First-principles data

tetragonal HgK2SiTe4 (No. 125), ordered P-42m structure with 100% unlike-atom pairs
functional: r2SCAN+rVV10
remark: doubtful: it includes the strain energy of another functional's geometry
heat of formation: -0.62 eV atom⁻¹

monoclinic AgAsCu2S3Se (No. 8)
functional: DFT (r2SCAN)
remark: doubtful: the gap is so narrow that the bands may be inverted
me*: 0.08 m0

tetragonal Cu2O4Sc (No. 88)
functional: PBEsol+SOC
net magnetic moment μ: 0.11 μB per atom

tetragonal Au2O4PTl (No. 121)
functional: revTPSS
me*: 0.46 m0